Computed values

Within r²SCAN, Ga5RhLa2 (Cmcm, No. 63) is found to have an ε′(633 nm) of -3.0 and an Im(ε) at 633 nm of 24.
Within r²SCAN, NaTlN (C2/m) is found to have an ε′(633 nm) of -8.2 and an Im(ε) at 633 nm of 11.
Within r²SCAN, CuLaAsF (P4/nmm, No. 129) is found to have an ε′(633 nm) of 16 and an Im(ε) at 633 nm of 10.
SrAuAl6 (P4/mmm) was studied in r²SCAN, where its ε′(633 nm) equals 8.3 and its Im(ε) at 633 nm equals 22.
Within r²SCAN, Ga2Cu2Ni3 (C2/m, No. 12) is found to have an ε′(633 nm) of -8.3 and an Im(ε) at 633 nm of 15.
RhFe2Hf3 (P4/mmm, No. 123) was studied in r²SCAN, where its ε′(633 nm) equals 4.6 and its Im(ε) at 633 nm equals 19.
RuRhIn2 (P4/mmm) was studied in r²SCAN, where its ε′(633 nm) equals 0.12 and its Im(ε) at 633 nm equals 16.
Within r²SCAN, Ca4In3Ge4 (C2/m) is found to have an ε′(633 nm) of 3.6 and an Im(ε) at 633 nm of 24.
Within r²SCAN, Y3Rh2Ir (P-3m1) is found to have an ε′(633 nm) of -6.5 and an Im(ε) at 633 nm of 9.5.
Within r²SCAN, Ta2W (Cmcm) is found to have an ε′(633 nm) of -0.87 and an Im(ε) at 633 nm of 19.
Within r²SCAN, Ga4AuMg5 (P4/mmm, No. 123) is found to have an ε′(633 nm) of -26 and an Im(ε) at 633 nm of 6.0.
Within r²SCAN, PtIrGe4 (I41/amd, No. 141) is found to have an ε′(633 nm) of -6.3 and an Im(ε) at 633 nm of 16.
Within r²SCAN+rVV10, Sb2Te (Cmcm, No. 63) is found to have an ε′(633 nm) of -33 and an Im(ε) at 633 nm of 13.
Within r²SCAN, TiNiAl (P-62m) is found to have an ε′(633 nm) of -0.66 and an Im(ε) at 633 nm of 27.
IrNi4W (F-43m, No. 216) was studied in r²SCAN, where its ε′(633 nm) equals -8.2 and its Im(ε) at 633 nm equals 40.
Within r²SCAN, Rh2CoFe5 (I4/mmm, No. 139) is found to have an ε′(633 nm) of 4.4 and an Im(ε) at 633 nm of 23.
Al3Ga3La2 (Pm, No. 6) was studied in r²SCAN, where its ε′(633 nm) equals -9.4 and its Im(ε) at 633 nm equals 30.
Within r²SCAN, Zn2YLaGe2 (P63/mmc, No. 194) is found to have an ε′(633 nm) of 3.1 and an Im(ε) at 633 nm of 25.
Au3Sb (Cmcm, No. 63) was studied in r²SCAN, where its ε′(633 nm) equals -13 and its Im(ε) at 633 nm equals 21.
Au3Cu2Pd3 (Pmmm, No. 47) was studied in r²SCAN, where its ε′(633 nm) equals -8.1 and its Im(ε) at 633 nm equals 16.
NbTaSc2Ge2 (P-4m2, No. 115) was studied in r²SCAN, where its ε′(633 nm) equals 3.9 and its Im(ε) at 633 nm equals 21.
Within r²SCAN, Al4Zn4Ba3 (I-43m, No. 217) is found to have an ε′(633 nm) of 0.30 and an Im(ε) at 633 nm of 18.
Within r²SCAN, Zr2WRu5B2 (P4/mbm) is found to have an ε′(633 nm) of 17 and an Im(ε) at 633 nm of 37.
Within r²SCAN, Ni3C (Pnma) is found to have an ε′(633 nm) of -7.2 and an Im(ε) at 633 nm of 18.
Within r²SCAN, GaInPtCa (C2/m, No. 12) is found to have an ε′(633 nm) of -2.5 and an Im(ε) at 633 nm of 16.
ZnIr3Y2 (R-3m, No. 166) was studied in r²SCAN, where its ε′(633 nm) equals -0.32 and its Im(ε) at 633 nm equals 18.
Within r²SCAN, ZnCu3Pd (C2/m, No. 12) is found to have an ε′(633 nm) of -14 and an Im(ε) at 633 nm of 10.
Within r²SCAN, GaPdY (P-62m, No. 189) is found to have an ε′(633 nm) of -1.1 and an Im(ε) at 633 nm of 15.
Within r²SCAN, Zn2CuNi (Cmmm, No. 65) is found to have an ε′(633 nm) of -7.3 and an Im(ε) at 633 nm of 14.
Within r²SCAN, Ga2AuAgCa (Imm2, No. 44) is found to have an ε′(633 nm) of -8.5 and an Im(ε) at 633 nm of 21.
RhMo4V5 (P4/mmm, No. 123) was studied in r²SCAN, where its ε′(633 nm) equals -6.4 and its Im(ε) at 633 nm equals 28.
Ruddlesden–Popper Ti3Eu2Na2O10 was studied in r²SCAN, where its ε′(633 nm) equals 3.7 and its Im(ε) at 633 nm equals 0.75.